First-principles data

With WC, we obtain for Ta2Co6B (space group Fm-3m) (ferromagnetic) (remark: doubtful: differences from other cells or methods may come from unequal k-meshes, smearings or other settings) a spin polarisation near the Fermi level of -12.13 % and a largest single-site spin moment (m_max) of 0.080 μ_B.
Calculations on cubic perovskite lead titanium oxide with DFT-r2SCAN (remark: doubtful) yield a conduction-band effective mass of 0.72 m0.
Calculations on CBrN (space group R3m) with HSE06+D3 yield a calculated band-gap energy of 6.7 eV.
With DFT-r2SCAN, we obtain for 2H-BaNiO3 (space group P63/mmc) (+1% biaxial strain in the (11-20) plane) an orientationally averaged effective hole mass (harmonic average) of 2.113 m0, an E_strained − E_unstrained of 1.578 meV/atom and a mean in-plane stress σ∥ (positive = tensile) of 2.192 GPa.
Calculations on bismuth triselenide (space group P21/m) with PBEsol0 yield a calculated band-gap energy of 2.0 eV. As measured, Bi2Se3 (tetradymite, R-3m) has a band gap of 0.27 eV (298 K).
Calculations on Mn4FePtNi4 (space group P4mm) with DFT-r2SCAN yield a near-Fermi-level density of states (DOS, window half-width ≈ 0.2 eV) of 0.557 states/eV per atom, a spin polarisation near the Fermi level of -51.87 % and a largest single-site spin moment (m_max) of 3.749 μ_B.
Calculations on WCoCu (space group I4mm) with DFT-PBEsol yield a volume of 12 Å³ per atom.
With DFT-r2SCAN, we obtain for Ir2NiAg3 (space group C2/m) a near-Fermi-level density of states (DOS, window half-width ≈ 0.2 eV) of 1.141 states/eV per atom.